Computed values

Mg5Pd2Zn (Pbam) / DFT (r2SCAN) / formation energy per atom -0.39 eV per atom
C6H16Cl2GeN8 (#15) / r²SCAN+rVV10 / formation energy per atom -0.11 eV per atom
FePd12Bi3 (#123) / DFT (r2SCAN) / formation energy per atom -0.20 eV per atom
Fe25Si9 (#147) / DFT (r2SCAN) / formation energy per atom -0.17 eV per atom
Al4SnTe7 (Pmn21) / r²SCAN+rVV10 / formation energy per atom -0.46 eV per atom
Ag2AsSe3 (#44) / r²SCAN+rVV10 / formation energy per atom -0.08 eV per atom
Gd3Sn7 (#65) / DFT (r2SCAN) / formation energy per atom -0.55 eV per atom
CsMn4S8 (#166) / r²SCAN+rVV10 / formation energy per atom -0.93 eV per atom
TlLaCl4 (#62) / r²SCAN+rVV10 / formation energy per atom -2.34 eV per atom
Mg2Au2Zn (#127) / DFT (r2SCAN) / formation energy per atom -0.43 eV per atom
KHAs2O6 (#14) / DFT (r2SCAN) / formation energy per atom -1.46 eV per atom
aluminum trifluoride (#65) / DFT (r2SCAN) / formation energy per atom -3.82 eV per atom; vs observed: AlF3 (R-3c): formation enthalpy -1510.4 kJ/mol (single crystal, 298.15 K, fluorine combustion calorimetry)
PtCuGa2 (#2) / DFT (r2SCAN) / formation energy per atom -0.36 eV per atom
La6Sn2AsTe3 (#12) / r²SCAN+rVV10 / formation energy per atom -1.58 eV per atom
ScMgGaAl (#47) / DFT (r2SCAN) / formation energy per atom -0.42 eV per atom
Y2Co2Zn (Immm) / DFT (r2SCAN) / formation energy per atom -0.18 eV per atom
Sc3Pd2Al7 (#166) / DFT (r2SCAN) / formation energy per atom -0.68 eV per atom
LaScSn6 (P4/mmm) / DFT (r2SCAN) / formation energy per atom -0.39 eV per atom
FeNiPd14 (#38) / DFT (r2SCAN) / formation energy per atom -0.03 eV per atom
CmSb5O12 (#166) / DFT (r2SCAN) / formation energy per atom -1.82 eV per atom
SnP2O7 (P21/c) / DFT (r2SCAN) / formation energy per atom -2.23 eV per atom
CaCrNiP2 (#119) / DFT (r2SCAN) / formation energy per atom -0.85 eV per atom
CaFeB4 (#55) / DFT (r2SCAN) / formation energy per atom -0.35 eV per atom
YZnAl (#194) / DFT (r2SCAN) / formation energy per atom -0.51 eV per atom
RbSr2AtO6 (R-3) / DFT (r2SCAN) / formation energy per atom -1.73 eV per atom
Cs2Mn3CrF12 (#166) / r²SCAN+U / formation energy per atom -3.04 eV per atom
BiNpPuO2 (#63) / DFT (r2SCAN) / formation energy per atom -2.61 eV per atom
AuRh2S4 (Fd-3m) / DFT (r2SCAN) / formation energy per atom -0.46 eV per atom
MoFeNiRh (#119) / DFT (r2SCAN) / formation energy per atom -0.07 eV per atom
LaAcS3 (#62) / r²SCAN+rVV10 / formation energy per atom -2.55 eV per atom
MnGeI4 (C2/m) / r²SCAN+U+rVV10 / formation energy per atom -0.58 eV per atom
Cs2Zn(N3)4 (#29) / DFT (r2SCAN) / formation energy per atom 0.05 eV per atom